compound; symmetry; case; theory; result
AuSi3Sr2; P6/mmm; -; r²SCAN, with independent particles; "Im(ñ) of the film at 365 nm 2.26; film refractive index at 365 nm 2.91"
DyGaO3; R3m; -; r²SCAN, static, by perturbation theory; "static Kurtz–Perry effective NLO coefficient dKP 1.97 pm/V; largest zero-frequency second-harmonic coefficient d for co-polarized fields 4.24 pm/V"
Sb10Sr11; Immm; -; r²SCAN+rVV10; "ρ 5.07 g cm⁻³; E_coh per atom 3.55 eV per atom; electronic DOS g(EF) 0.083 per eV per atom"
Y3BiOF10; Pm; -; DFT-r2SCAN; enthalpy of formation -3.86 eV per atom
CaCu2Sn2Y; P3m1; -; DFT-r2SCAN; mean atomic volume 22.2 Å³ per atom
BiPt2Ra6Tl; Pmc21; -; r²SCAN+rVV10; net magnetic moment μ 0.03 μ_B/atom
Rh2Sb2Sr; P4/nmm; (103) surface plane; DFT-r2SCAN; vacuum work function 3.87 eV
Cu2GaInO4; P-3m1; -; DFT-HSE06; enthalpy of formation -1.27 eV per atom
Hf2Ni2Sn; P42/mnm; (100) surface, no spin; DFT-r2SCAN; vacuum work function 3.83 eV
C3Nb2Ti; I4/mmm; (001) surface plane; DFT-r2SCAN; vacuum work function 3.57 eV
Mn2Nd2O7; Fd-3m; -; r²SCAN+U; mean atomic volume 12.0 Å³ per atom
MgRuSbSc; F-43m; -; r²SCAN with the gap of HSE06, with independent particles; "Im(ñ) of the film at 365 nm 2.95; film refractive index at 365 nm 3.96"
BaFe2S3; Pmc21; -; DFT-r2SCAN; bulk modulus B0 41 GPa
Ga12N14O2Zn5; Pm; -; DFT-r2SCAN; enthalpy of formation -0.65 eV per atom
beta-MnS; -; -; Meep, on r²SCAN with the gap of HSE06; "wire-grid polarizer extinction ratio at 193 nm 18.9 dB; transmittance of the wire-grid polariser at a wavelength of 193 nm 38 %"
TiNb6Al; R-3m; -; DFT-PBEsol; "ρ 7.67 g cm⁻³; ΔE vs. competing phases 53 meV atom⁻¹; electronic DOS g(EF) 1.23 per eV per atom"
BN2O6P3; C2; -; GW (G0W0 from r²SCAN); computed VBM–CBM gap 8.83 eV
GaLaN3Sc; Cc; (010) surface plane; DFT-r2SCAN; surface energy γ 1.21 J m-2
AcNbO6Zr; P312; -; PBE0; enthalpy of formation -3.36 eV per atom
BaMgO6Pd2; P-31m; -; DFT-r2SCAN; "G 39 GPa; Young's modulus E 103 GPa"
Al3Fe; P42/mnm; -; DFT-HSE06; computed direct band gap 1.39 eV
CuGdLaO6Ti; P-1; -; r²SCAN+U; "largest site-resolved magnetic moment 6.87 μB; saturation magnetic polarisation Js 0.00 T; ferromagnetic stabilization energy relative to the lowest competing magnetic order -4 meV per magnetic atom"
GaMg2SbTe2; P3m1; -; DFT-HSE06; computed VBM–CBM gap 1.18 eV
Co4PSi7; P-43m; spin-orbit: if heavy; DFT-r2SCAN; ρ(300 K) for 8 nm × 8 nm wire (r2SCAN, SOC-corrected where applicable) 24.8 μΩ cm